Simulation summary

Si(001)-2×1 surface with a single subsurface C atom beneath the reactive site, otherwise clean, reaction H* + H* → H2(g) (recombinative desorption) at the two atoms of one dimer (Si-H and Si-H), A = 2.36 nm² per surface cell | transition-state theory on rev-vdW-DF2//r²SCAN+rVV10 (remark: r2SCAN+rVV10 missed its lab check on barriers; a lower path may exist) | log10(k/s⁻¹) at 400 °C: -4.5 | log10(k/s⁻¹) at 600 °C: -0.3 | log10(k/s⁻¹) at 800 °C: 2.3 | log10(k/s⁻¹) at 1000 °C: 4.1
clean Si(001)-2×1, reaction NH3(g) → NH2* + H* (dissociative adsorption) at facing atoms of two dimer rows (bare Si and bare Si), 2.36 nm² cell | transition-state theory on rev-vdW-DF2//r²SCAN+rVV10 (remark: r2SCAN+rVV10 missed its lab check on barriers; the path was followed in a higher electronic state) | log10 of the rate constant (s⁻¹) for reaction from the adsorbed state at 1000 °C: 8.9
otherwise hydrogen-covered silicon (001)-(2×1) surface, reaction SiH3* → SiH* + H2(g) (elimination from an adsorbed fragment; the group's H leaves with one of its own H atoms) at the two atoms of one dimer (Ge-SiH3 and Ge-H), A = 2.36 nm² per surface cell | transition-state theory on rev-vdW-DF2//r²SCAN+rVV10 (remark: not checked against measurements) | log10(k/s⁻¹) at 400 °C: -1.4 | log10(k/s⁻¹) at 600 °C: 2.0 | log10(k/s⁻¹) at 800 °C: 4.1 | log10(k/s⁻¹) at 1000 °C: 5.6
β-Si3N4(0001) with 6.0 NH2 and 6.0 NH per nm², reaction N-H* + SiH3(NMe2) → N-SiH3* + HNMe2 (first ligand exchange), 1.50 nm² cell | transition-state theory on rev-vdW-DF2//r²SCAN+rVV10 (remark: r2SCAN+rVV10 missed its lab check on barriers) | log10 of the rate constant (s⁻¹) for reaction from the adsorbed state at 300 °C: 3.0 | log10 of the rate constant (s⁻¹) for reaction from the adsorbed state at 400 °C: 4.3